formula & space group & theory & resistivity–mean free path product along the worst axis [×10⁻¹⁶ Ω m²] \\
\hline
Y3AuAl2 & P4/mmm & DFT (r2SCAN) & 22.3 \\
Zr2GaP & Cmcm & DFT (r2SCAN) & 27.9 \\
Ca5LaTe6 & C2/m & r²SCAN+rVV10 & 47.5 \\
ordered ScTe0.5Se0.5 & P-6m2 & DFT (r2SCAN) & 27.1 \\